Crystal & Symmetry & System & Method & Remark & Result \\
\hline
amorphous InGaZnO4 & - & Zn atom (neighbours O at 1.92, 2.03 and 2.18 Å; H at 1.67 Å; nearest metal Zn at 3.07 Å; 1.67 Å from the defect) at interstitial H (charge -1; as H on metal; nearest metals Zn at 1.7 Å, Zn at 1.7 Å, In at 2.6 Å, Ga at 3.3 Å and Zn at 3.3 Å) & HSE06 on r2SCAN geometries & such values missed their lab check; a learned potential made the glass; usually not the lowest form at this charge; the sign means little, as η is near 1 & quadrupole coupling C_Q of ⁶⁷Zn -16.7 MHz; field-gradient asymmetry η 0.99 \\
β-silicon nitride & P63/m & N vacancy complexed with a B substitutional on Si, charge -1, spin 1/2, on the N site with 3 Si at a mean 1.73 Å, about Cs symmetry, nucleus: N with 3 Si at 1.73 to 1.74 Å, 4.49 Å from the atom with the most spin, mean of 2 alike & r2SCAN on HSE06 geometries & this charge is never the stable one; in a test radical the isotropic part was over 25% off the all-electron value & isotropic ¹⁴N hyperfine coupling a 3.54 MHz; axial ¹⁴N hyperfine coupling b (A∥ = a + 2b) 0.20 MHz \\
rutile TiO2 with 1 Mg for Ti and 1 O vacancy in 8 formula units & - & lowest arrangement found, (110) film at 0% biaxial strain, space group Cm, the ideal rutile cell's axes a ≤ b & r2SCAN+rVV10 & not checked against measurements; for one orientation of the dopants; the cell is polar, so this may be a frozen ferroelectric's response; undoped rutile TiO2 comes out much too soft; includes local shifts around the defects & ionic polarization from formal charges 14.5 μC/cm² \\
polar o-phase (Pca21) ZrO2 (001) film with 12 layers of metal ions and vacuum on both sides & - & P ∥ c, F⁻(ads) on the P+ face and substitutional F_O on the P− face, 1 of each per 27 Å² cell & r2SCAN+rVV10 & not checked against measurements & effective coordination number in cation layer 1 (counted from the polarization's positive face) 5.5; effective coordination number in cation layer 2 (counted from the polarization's positive face) 6.9; effective coordination number in cation layer 3 (counted from the polarization's positive face) 6.8; effective coordination number in cation layer 4 (counted from the polarization's positive face) 6.8; effective coordination number in cation layer 5 (counted from the polarization's positive face) 6.8; effective coordination number in cation layer 6 (counted from the polarization's positive face) 6.8 \\
Ru(0001)-p(2×2)-O (θ = 1/4, hcp sites) & - & intact adsorbed COS, adsorbed at a surface density of 0.99 × 10¹⁴ per cm² & r2SCAN on r2SCAN+rVV10 geometries & partly dissociated, with a bond stretched by over 18%; at best metastable, as a reacted form is lower & work function with the adsorbate 5.39 eV \\
asymmetric Σ75 boundary between bcc Mo grains with (3 -4 0) and (2 -11 10) boundary planes, misorientation 52.2°, with an interstitial N atom & - & site ranked 1 of 147 by stability with a machine-learned interatomic potential (1 = most stable), 0.67 solute atoms/nm² & r2SCAN + Landauer transport & this method missed its lab check on pure metals' clean boundaries & specific resistance added to the clean boundary's 0.024 fΩ m²; specific resistance 0.969 fΩ m²; mean electron reflection probability (incident from the (3 -4 0) grain) 53.6 %; mean electron reflection probability (incident from the (2 -11 10) grain) 52.9 %; Landauer conductance per area 0.5501 ×10¹⁵ S/m² \\
dried amorphous SiO2, with strained, exposed Si and 1.4 free OH per nm² & - & C atom (bonded to 3 H and N; one of 2 alike) of intact adsorbed 1,3-dimethylimidazol-2-ylidene, coverage 0.69 per nm² & HSE06 ΔSCF on r2SCAN+rVV10 geometries & its lab check passed, but had no case like this; one small patch, and a learned potential made the glass; the surface is metastable, as it has a lower form & core-level C 1s binding energy (from the vacuum level of the adsorbate-free surface, calibrated to one measured line) 292.36 eV \\
amorphous HfO2 with 6.7 OH per nm² & - & reaction O-[C3H9Si]* + HfCpCl3 → O-Hf(C5H5)Cl2* + [C3H9Si]Cl (HfCpCl3 = trichloro(cyclopentadienyl)hafnium) at a full inhibitor layer of (dimethylamino)trimethylsilane (bound by SiMe3(NMe2) + H* → SiC3H9* + C2H7N; 2.5 per nm²), less one molecule per cell,, 1.19 nm² cell & HSE06-D3(BJ)//r2SCAN+rVV10 & not checked against measurements; one patch of a glass that a learned potential made & transition-state energy (relative to the separated reactants) 0.84 eV; activation barrier (from the adsorbed state) 2.35 eV; reaction energy (from the separated reactants to the adsorbed products) -0.60 eV; reaction energy (from the separated reactants to the separated products) -0.26 eV \\
Si(100)-(2×1), with one Cl on each dimer atom & - & reaction aniline → NHPh* + H* (by N-H scission, opening one of the surface's Si-Si bonds), 1.18 nm² cell, gas at 10 Pa & transition-state theory on HSE06-D3(BJ)//r2SCAN+rVV10 & r2SCAN+rVV10 missed its lab check on sticking probabilities; with estimated vibrations & log10 of the rate constant of the reaction from the adsorbed state in s⁻¹ (250 °C) -2.9 \\
the reaction CH2N* → HCN* + H* on Si-terminated NbSi2(10-12) & - & - & rev-vdW-DF2 & not checked against measurements; the surface itself rearranges & reaction energy (each species adsorbed separately) 0.07 eV \\
HfSi2 & Cmcm & interstitial Si, in an open site, not as a dumbbell, lowest such form found & PBEsol + dilute-defect thermodynamics with r2SCAN vibrations & not checked against measurements & log10 of the equilibrium concentration per lattice site at 400 °C (stoichiometric crystal) -24.1; log10 of the equilibrium concentration per lattice site at 400 °C (0.2 at.% excess Hf) -28.5; log10 of the equilibrium concentration per lattice site at 400 °C (0.2 at.% excess Si) -21.9 \\
zb-Al0.83Sc0.17N:In with In on 8.33% of cation sites & - & relaxed lattice parameters and positions (zero stress), one Al36Sc8In4N48 SQS, no configurational averaging & r2SCAN+rVV10 & - & effective coordination number of N 3.8; mean bond length of N 1.933 Å \\
a-WO3 with 4.1 OH/nm² (W native oxide model) & - & reaction Ru(cymene)(chd) → Ru(cymene)* + chd (Ru(cymene)(chd) = (1,3-cyclohexadiene)(p-cymene)ruthenium), 1.46 nm² slab cell, gas phase at 10 Pa & transition-state theory on optB88-vdW//r2SCAN+rVV10 & r2SCAN+rVV10 missed its lab check on sticking probabilities; a lower path may exist; an electron probably moves on adsorption; an upper limit; from a constrained structure, not a true saddle; one patch of a glass that a learned potential made; the adsorbed molecule is an ion; with estimated vibrations & Arrhenius activation energy of the reaction from the adsorbed state (250 °C) 1.74 eV; log10 of the rate constant of the reaction from the adsorbed state in s⁻¹ (250 °C) -3.2 \\
reaction AlCl* → Al* + Cl* on Al/Ni-terminated NiAl(110) precovered with 10.7 O per nm² & - & 0.94 nm² surface supercell & r2SCAN+rVV10//rev-vdW-DF2 & the same calculation in rev-vdW-DF2 missed its lab check on clean surfaces' barriers; the surface itself rearranges; only an estimate, as no saddle converged; the clean surface's value is doubtful & energy of the transition state less that on the clean surface, both relative to the gas -1.67 eV \\
AbA CaC-stacked parallel heterobilayer of MoSe2 atop WSe2 & - & sites lettered from the bottom, anions in capitals, strained to a common lattice, in an applied vertical field D/ε0, positive upward, atoms held fixed, steps are vacuum above minus below, without the applied field's own drop & LDA & not checked against measurements & electrostatic potential step at 2 V/nm 2271.3 mV \\
TiSi & Pnma & interstitial Si & LAK + defect scattering theory & not checked against measurements; only the initial slope, as a whole at.% may add far less & residual resistivity in the dilute limit (averaged over directions) 118 μΩ cm per at.% \\